Q: What does DFT (r2SCAN) give for Ti<sub>3</sub>Ta<sub>2</sub>N<sub>4</sub> (titanium tantalum nitride) (P-3m1, #164)?
A: The modulus of elasticity in shear is 154 GPa and the tensile modulus is 393 GPa.

Q: What does DFT (r2SCAN) give for Tc<sub>4</sub>WTaZr<sub>4</sub>C<sub>5</sub> (P4mm, #99)?
A: The modulus of elasticity in shear is 158.8 GPa and the tensile modulus is 398 GPa.